According to r2SCAN, NiRh2 (Pnma, orthorhombic) has a shear modulus of 119 GPa and a Young's modulus of 305 GPa.